DFT results

Q: What does harmonic transition-state theory on optB88-vdW//rev-vdW-DF2 give for the reaction CH2CHCO* + O* → CHCHCO* + OH* on Ru(0001) (remark: the same calculation in rev-vdW-DF2 missed its lab check on barriers)?
A: The base-10 logarithm of the per-site forward rate constant in s⁻¹ at 200 °C and unit coverages is -1.8, the base-10 logarithm of the per-site forward rate constant in s⁻¹ at 300 °C and unit coverages is 0.9, the base-10 logarithm of the per-site forward rate constant in s⁻¹ at 400 °C and unit coverages is 2.7 and the log10 k$_{b}$ (s⁻¹ per site, unit coverages) at 300 °C is 3.6.

Task: estimate the harmonic transition-state theory on RPBE//rev-vdW-DF2 result for the reaction Mo((CH3)3CN)2* → Mo(CH3C(CH2)(CH3)N)((CH3)3CN)* + H* on Mo(111).
Answer: log10(k$_{1}$/s⁻¹), forward step, T = 200 °C 5.7, log10(k$_{1}$/s⁻¹), forward step, T = 300 °C 7.0, log10(k$_{1}$/s⁻¹), forward step, T = 400 °C 7.9 and log10 k$_{b}$ (s⁻¹ per site, unit coverages) at 300 °C 5.0

Q: What does harmonic transition-state theory on RPBE//rev-vdW-DF2 give for the reaction H2* + F* → HF* + H* on Ru/Si-terminated CsCl-type RuSi(110)?
A: The base-10 logarithm of the per-site forward rate constant in s⁻¹ at 200 °C and unit coverages is 1.9, the base-10 logarithm of the per-site forward rate constant in s⁻¹ at 300 °C and unit coverages is 3.7, the base-10 logarithm of the per-site forward rate constant in s⁻¹ at 400 °C and unit coverages is 5.0 and the log10 k$_{b}$ (s⁻¹ per site, unit coverages) at 300 °C is 7.3.

Task: estimate the harmonic transition-state theory on rev-vdW-DF2 result for the surface reaction AlClI$_{3}$* → AlI$_{3}$* + Cl* on the Al-terminated γ-TiAl(110) surface (remark: this method missed its lab check on barriers; a bond is so stretched that an adsorbate may be little more than its pieces; the saddle has no imaginary mode on a rigid slab; a reactant or product has no intact minimum; further bonds break past the saddle).
Answer: log10(k$_{1}$/s⁻¹), forward step, T = 200 °C 11.8, log10(k$_{1}$/s⁻¹), forward step, T = 300 °C 11.8 and log10(k$_{1}$/s⁻¹), forward step, T = 400 °C 11.9

Q: What does harmonic transition-state theory on rev-vdW-DF2 give for the reaction Al(CH3CH(CH2)CH3)2(iPr-amd)* → Al(CH3CH(CH2)CH3)(iPr-amd)* + CH3CH(CH2)CH3* on Al-terminated θ-CuAl2(001) (iPr-amd: N,N'-diisopropylacetamidinate) (remark: this method missed its lab check on barriers)?
A: The log10(k$_{1}$/s⁻¹), forward step, T = 200 °C is 1.4, the log10(k$_{1}$/s⁻¹), forward step, T = 300 °C is 3.2, the log10(k$_{1}$/s⁻¹), forward step, T = 400 °C is 4.4, the log10 k$_{b}$ (s⁻¹ per site, unit coverages) at 300 °C is -0.1 and the log₁₀ of the surface reaction probability per collision from the gas phase at 300 °C is -6.3.

Task: estimate the harmonic transition-state theory on RPBE//rev-vdW-DF2 result for AlClI* → AlI* + Cl* on the Al-terminated Al$_{3}$Ti(110) surface.
Answer: log10(k$_{1}$/s⁻¹), forward step, T = 200 °C 8.7, log10(k$_{1}$/s⁻¹), forward step, T = 300 °C 9.4, log10(k$_{1}$/s⁻¹), forward step, T = 400 °C 9.8 and log10 k$_{b}$ (s⁻¹ per site, unit coverages) at 300 °C 11.8

Task: estimate the harmonic transition-state theory on RPBE//rev-vdW-DF2 result for CH$_{2}$CHCHCH$_{2}$(ads) → CH$_{2}$CHCCH$_{2}$(ads) + H(ads) on the Rh(211) surface.
Answer: log10(k$_{1}$/s⁻¹), forward step, T = 200 °C 1.6, log10(k$_{1}$/s⁻¹), forward step, T = 300 °C 3.5, log10(k$_{1}$/s⁻¹), forward step, T = 400 °C 4.9, log10 k$_{b}$ (s⁻¹ per site, unit coverages) at 300 °C 10.5 and log₁₀ of the surface reaction probability per collision from the gas phase at 300 °C -0.1

Task: estimate the harmonic transition-state theory on r2SCAN+rVV10//rev-vdW-DF2 result for the reaction of Co(acac)2* with O* to form Co(CH$_{3}$C(O)CHC(CH$_{2}$)O)(acac)* and OH* on the Co(0001) surface (acac: acetylacetonate) (remark: the same calculation in rev-vdW-DF2 missed its lab check on barriers; its magnetic state may differ from rev-vdW-DF2's; the barrier may be too low, as DFT didn't follow the whole path).
Answer: base-10 logarithm of the per-site forward rate constant in s⁻¹ at 200 °C and unit coverages 7.3, base-10 logarithm of the per-site forward rate constant in s⁻¹ at 300 °C and unit coverages 8.2, base-10 logarithm of the per-site forward rate constant in s⁻¹ at 400 °C and unit coverages 8.9 and log10 k$_{b}$ (s⁻¹ per site, unit coverages) at 300 °C 5.9